DFT results

When an O atom (bonded to 2 In, 1 Ga and 1 Zn; 3.70 Å from the defect) at an O vacancy (charge 0; the missing O was bonded to 2 In and 1 Zn; nearest metals In at 1.8 Å, In at 1.8 Å, Zn at 2.9 Å, Zn at 3.4 Å and Ga at 3.6 Å) in InGaZnO4 in the amorphous phase is calculated with LAK on r2SCAN geometries (remark: such values missed their lab check; a learned potential made the glass), the ¹⁷O C_Q is -1.09 MHz.